Calculated properties

C4H8N6O2 (P21/c) by r2SCAN+rVV10 -> energy above the convex hull 40 meV atom⁻¹, atomisation energy per atom 4.62 eV atom⁻¹, D_calc 1.72 g/cm³
ZnSi23 (Pm-3n) by r²SCAN -> shear modulus μ 50.9 GPa, Young modulus 127 GPa, Poisson coefficient 0.24, D_calc 2.23 g/cm³, bulk modulus of elasticity 82.2 GPa, universal anisotropy index A^U 0.01
Ti5Pd6Sn (Immm) by r²SCAN -> net magnetization 0.31 T, spin polarization at the Fermi level 13 %
Ca2Mg3Zn3Ge3 (P-62m) by r²SCAN -> imaginary part of the interband dielectric function at 0.5 eV 11, imaginary part of the interband dielectric function at 0.75 eV 22, imaginary part of the interband dielectric function at 1 eV 19, imaginary part of the interband dielectric function at 1.25 eV 10, imaginary part of the interband dielectric function at 1.5 eV 9.4, imaginary part of the interband dielectric function at 2 eV 14
ZnGa4As4S (R3m) by r²SCAN -> average QTAIM charge of Zn 0.85 e, average QTAIM charge of Ga 0.80 e, average QTAIM charge of As -0.77 e, average QTAIM charge of S -0.96 e
K7LiSi8 (Pa-3) by r²SCAN -> average electron effective mass 1.20 m₀
PbPuF6 (R-3m) by r2SCAN+U -> net magnetization 0.24 T
La2Ru3Si5 (P4/mnc) by r²SCAN -> worst-axis ρ0λ 48.7 ×10⁻¹⁶ Ω m²